Computed values

MgO/ZnO superlattice (rock salt, (111) orientation), fully relaxed R-3m cell, repeat of 3 + 1 cation layers / r²SCAN+rVV10 (remark: not checked against measurements) / O contribution to the valence band maximum: 0.80 / Zn contribution to the valence band maximum: 0.19 / O weight at the conduction band minimum (CBM): 0.49 / Zn weight at the conduction band minimum (CBM): 0.32 / Mg weight at the conduction band minimum (CBM): 0.19
rutile TiO2 with 1 Zn for Ti and 2 Sb for Ti in 16 formula units, lowest arrangement found, stress-free, space group P1 / r²SCAN+rVV10 (remark: not checked against measurements; the rutile cell can't hold a distortion that may lower it; its symmetry isn't settled) / O contribution to the valence band maximum: 0.98 / Ti weight at the conduction band minimum (CBM): 0.92 / O weight at the conduction band minimum (CBM): 0.05
8-formula-unit BaTiO₃ perovskite supercell with 3 Nd substituted for Ba and 3 Al for Ti, space group P1, single quasi-random configuration, relaxed stress-free cell / r²SCAN+rVV10 (remark: not checked against measurements; 4f levels left out) / O contribution to the valence band maximum: 0.98 / Ti weight at the conduction band minimum (CBM): 0.95
Pb-doped BaTiO₃ perovskite (2 Pb replacing Ba per 8 f.u.), stress-free monoclinic Cm structure, one SQS configuration / r²SCAN+rVV10 (remark: not checked against measurements) / O contribution to the valence band maximum: 0.87 / Pb contribution to the valence band maximum: 0.11 / Ti weight at the conduction band minimum (CBM): 0.94 / O weight at the conduction band minimum (CBM): 0.05
rutile TiO2 with 1 Y for Ti and 1 interstitial Li in 16 formula units, lowest arrangement found, stress-free, space group P1 / r²SCAN+rVV10 (remark: not checked against measurements; the rutile cell can't hold a distortion that may lower it) / O contribution to the valence band maximum: 0.98 / Ti weight at the conduction band minimum (CBM): 0.93 / O weight at the conduction band minimum (CBM): 0.07
(Mg, W) co-doped SrHfO₃ perovskite (1 Mg and 1 W on Hf sites per 8 f.u.), lowest-energy arrangement identified, zero stress, space group P-1 / r²SCAN+rVV10 (remark: not checked against measurements) / O contribution to the valence band maximum: 0.93 / Sr contribution to the valence band maximum: 0.05 / W weight at the conduction band minimum (CBM): 0.63 / O weight at the conduction band minimum (CBM): 0.21 / Hf weight at the conduction band minimum (CBM): 0.15
8-formula-unit BaTiO₃ perovskite supercell with 2 Nd substituted for Ba and 2 Al for Ti, stress-free monoclinic Cm structure, one SQS configuration / r²SCAN+rVV10 (remark: not checked against measurements; 4f levels left out) / O contribution to the valence band maximum: 0.98 / Ti weight at the conduction band minimum (CBM): 0.93 / O weight at the conduction band minimum (CBM): 0.06